formula  symmetry  method  formation energy per atom [eV/atom]
orthorhombic ZnCdMg2O4  Imm2, No. 44  DFT (PBE)  -1.9